Calculated properties

trigonal In3AlP2Sb2 in P3m1, (10-10)-plane biaxial strain: +1%; PBEsol; volume 29 Å³ per atom
NiWSb2 in P63/mmc; SCAN; density of states within about 0.2 eV of the Fermi level 0.406 states/eV per atom
rhombohedral Cd2Zn3S3Te2 in R3m; HSE06; volume 26 Å³ per atom
cubic Sc2IrCu in Fm-3m; PBEsol; formation energy -0.7 eV per atom